{"formula": "InBNP", "sg": "P3m1", "case": "at 10 GPa", "xc": "LAK", "calculated electronic band gap [eV]": 0.52}
{"formula": "LuAl", "sg": "Pm-3m", "xc": "r2SCAN", "calculated electronic band gap [eV]": 0.00}